r²SCAN gives a Sb atom occupying a Ga lattice site in beta-Ga2O3 (space group C2/m) (octahedral Ga site, neutral charge state) a minimum principal value of the onsite force-constant tensor Φ_ii of the antimony atom of 12.9 eV/Å², a middle eigenvalue of the on-site force-constant matrix of Sb of 16.2 eV/Å² and an on-site force constant of Sb along the stiffest direction of 18.6 eV/Å².